First-principles data

We ran HSE06 (partly with r2SCAN force constants) + T-matrix and Boltzmann transport on a Si_C center in diamond (carbon) (1 × 10²⁰ neutral defects per cubic centimeter) (remark: the same calculation in r2SCAN missed its lab check) and found that its phonon thermal conductivity at 200 K is 2220 W/m·K, its phonon thermal conductivity at 400 K is 750 W/m·K and its phonon thermal conductivity at 600 K is 566 W/m·K.

We ran r²SCAN on the Oᵢ–Zr_Hf pair in monoclinic hafnium oxide (No. 14) (q = +2) and found that its partial charge q from Bader analysis of one O atom 2.9 Å away from the defect center, the lower in signed value of 2 types there is -1.35 e, its partial charge q from Bader analysis of one O atom 2.9 Å away from the defect center, the higher in signed value of 2 types there is -0.71 e, its net Bader charge of one oxygen atom located 3.0 Å from the centre of the defect is -1.34 e, its net Bader charge of one hafnium atom located 3.0 Å from the centre of the defect is 2.67 e, its net Bader charge of one oxygen atom located 3.1 Å from the centre of the defect is -1.35 e and its net Bader charge of one oxygen atom located 3.2 Å from the centre of the defect is -1.34 e.

We ran optB88-vdW//rev-vdW-DF2 on the reaction Si2H6* → SiH3SiH2* + H* on Si-terminated CoSi2(111) precovered with 6.3 CH2CHCH2 per nm² (1.12 nm² cell) (remark: not checked against measurements; the surface itself rearranges; the layer rearranges into a higher form than its reference, and a lower one may exist; the search may have missed a lower arrangement of the layer) and found that its surface reaction energy ΔE, each adsorbate in its own cell is 0.87 eV.

When the Oᵢ–O_N pair in beta-silicon nitride (q = 0, S = 1/2, 3-fold coordinated N site with a mean Si–N distance of 1.73 Å, approximate Cs symmetry) is calculated with r2SCAN on HSE06 geometries, the sum of N atomic spin populations is 0.40 electrons, the sum of O atomic spin populations is 0.61 electrons and the sum of Si atomic spin populations is -0.01 electrons.

We ran rev-vdW-DF2 on substitutional In on the Sn site in freestanding 1T-SnS₂ monolayer and found that its equilibrium charge state at midgap is -1 e.

When HfI4 adsorbed on hydroxylated monoclinic ZrO2(-111), with 4.5 bridging OH per nm² (coverage 0.75 per nm², intact) is calculated with r2SCAN+rVV10 (remark: a bond of the surface opens), the sum of the net atomic Bader charges over the adsorbate is -0.06 e and the change in vacuum level on adsorption is 1.41 eV.

When a Cl atom (bonded to B) of intact adsorbed BCl3 on amorphous Al₂O₃ surface with F at an areal density of 7.2 atoms/nm² (adsorbate coverage of 0.90 per nm²) is calculated with r2SCAN ΔSCF on r2SCAN+rVV10 geometries (remark: not checked against measurements; one small patch, and a learned potential made the glass; the surface is metastable, as it has a lower form; partly dissociated, with a bond stretched by over 18%; at best metastable, as a reacted form is lower; a bond of the surface opens), the Cl 2p3/2 XPS chemical shift referenced to the Cl atom bonded to B in the free BCl₃ molecule is -1.28 eV, the Cl 2p3/2 BE shift, initial-state part (reference: Cl bonded to B in gas-phase BCl₃) is -0.54 eV and the screening term in ΔE_B(Cl 2p3/2) relative to B-bound Cl in BCl₃(g) is -0.74 eV.

When a metal with a share of the trapped electrons at an O vacancy (charge 0) in amorphous oxide with a metal composition of In:Ga:Zn = 1:3:2 is calculated with r2SCAN ΔSCF (remark: not checked against measurements; a learned potential made the glass), the Ga 2p XPS binding-energy shift from the element's average in the defect-free film (mean over 23 Ga-occupied sites) is -0.35 eV, the Ga 2p CLS (min. of 23 Ga sites, site BE minus average Ga BE in the defect-free film) is -0.77 eV, the E_b(Ga 2p, highest of 23 Ga sites) − E_b(Ga 2p, defect-free film mean) is 0.25 eV, the 1σ spread of the Ga 2p core-level binding-energy shift over 23 sites where that atom is Ga is 0.23 eV, the In 3d XPS binding-energy shift from the element's average in the defect-free film (mean over 7 In-occupied sites) is -0.28 eV and the In 3d CLS (min. of 7 In sites, site BE minus average In BE in the defect-free film) is -0.61 eV.